Simulation summary

compound  symmetry  case  theory  remark  result
Bi impurity in strained Si(001) under I (ε = +1.5%, Δμ_I = −0.42 eV)  -  -  Ours   (LDA)  -  surface energy 0.580 J/m²; clearing potential -1.22 eV; mean surface stress -0.0871 N/m; distance to a phase boundary 0.76 eV; segregation energy -1.64 eV
CeZrReOs3  P-3m1  -  PBE  -  energy of formation -0.26 eV per atom
BeIr  Pm-3m  (310) face  PBE  -  work function 4.74 eV
Zn₈Cs₂O₉  R-3m  -  r²SCAN+rVV10  -  volume 15.3 Å³ per atom
GaP containing 2×10¹⁶ magnesium atoms/cm³ at a strain of +0.6%  -  -  VASP (PBEsol)  the next with an even envelope  splitting to the next level 31.2 meV
GaInP2 on Ga4PAs3 at +2.1% strain, cation first  -  -  PBEsol  -  size of the barrier's strain 1.13 %
AlTmO₃  P6₃/mmc  -  r2SCAN  -  density 7.16 g/cm³
BiRuNb  F-43m  (100) face  r²SCAN+rVV10  may be polar  surface energy 2.20 J/m²
HP1-SiS₂  -  -  r2SCAN  -  calculated band gap 3.62 eV
ZrLuF₇  P2₁2₁2  -  r2SCAN  -  energy of formation -4.18 eV per atom
ZnPd₂Ba₂  C2/c  (110) face  r2SCAN  -  surface energy 0.51 J/m²
Mg₂Pm  Fd-3m  -  r2SCAN  -  energy of formation -0.13 eV per atom